First-principles data

crystal, symmetry, method, result
BaCaSn, P63mc, r2SCAN, mean Bader basin volume V_Bader of Ba 32.3 Å^3; mean Bader basin volume V_Bader of Ca 18.1 Å^3; mean Bader basin volume V_Bader of Sn 62.4 Å^3
MnCaAs2O7, No. 14, r2SCAN+U, As–O nearest-neighbor distance 1.66 Å; Mn–O nearest-neighbor distance 2.06 Å; Ca–O nearest-neighbor distance 2.32 Å